Hf at the symmetric Σ7 [-111] tilt grain boundary on the (321) plane in bcc Mo, one solute per 0.93 nm² of boundary area; r²SCAN (remark: not checked against measurements); free-surface segregation energy from a substitutional site in bulk Mo (negative if bound) (solute left where the cleavage finds it) -0.58 eV
interfacial Ni in the Mo(110)/two-layer graphene coincidence supercell, area per solute 1.12 nm², commensurate at 16:22 surface cells, twist angle of 6.2°, in-plane strains of -0.1% and -2.6% in the graphene; r2SCAN+rVV10 (remark: not checked against measurements; an idealized interface, with no sites tried inside the graphene); free-surface segregation energy from a substitutional site in bulk Mo (negative if bound) (solute on the graphene fracture surface) 2.77 eV